| Crystal | System | Functional | Remark | Fermi level, counted upwards from the conduction band minimum, at which the ion takes two electrons and parts into a neutral O vacancy and a distant ion (charge +1) [eV] |
|---|---|---|---|---|
| chlorine incorporated in place of oxygen in an amorphous Ga-Zn-O network (Ga-to-Zn ratio of 1 to 1) | on a host O site, original nearest neighbours Ga (1.83 Å), Ga (1.84 Å) and Zn (1.98 Å) | HSE06 | a learned potential made the glass; not checked against measurements; one site in one model; includes a lasting rearrangement of the glass | -0.03 |
| F on O's site in amorphous InGaZnO4 | at an O site originally bonded to Ga at 1.81 Å, Zn at 2.00 Å, In at 2.10 Å | DD-PBE0 | a learned potential made the glass; not checked against measurements; one site in one model | -0.05 |
| Cl on O's site in amorphous In-Ga oxide (In:Ga = 2:1) | at an O site originally bonded to Ga at 1.87 Å, Ga at 1.89 Å, In at 2.41 Å, In at 2.47 Å | HSE06 (relaxed in HSE06) | a learned potential made the glass; not checked against measurements; one site in one model; includes a lasting rearrangement of the glass | 0.80 |
| chlorine incorporated in place of oxygen in an amorphous In-Zn-O network (In-to-Zn ratio of 1 to 2) | O site, d(O–Zn) = 1.92, 1.99, 2.08 Å and d(O–In) = 2.10 Å in the defect-free cell | r²SCAN | a learned potential made the glass; not checked against measurements; one site in one model | 0.73 |